DFT results

| Compound | Case | Method | Remark | Carbon 1s core-electron binding energy shift (ΔCEBE) relative to C bonded to 3 H and one C in gaseous (CH3)2AlOCH(CH3)2 [eV] |
|---|---|---|---|---|
| amorphous SiO2 with 4.1 Si-CH3 groups/nm² | C atom (bonded to 3 H and C; C-C 1.51 Å) of intact adsorbed AlMe2(OiPr), adsorbate coverage of 0.69 per nm² | PBEsol ΔSCF on r2SCAN+rVV10 geometries | not checked against measurements; one small patch, and a learned potential made the glass | -0.21 |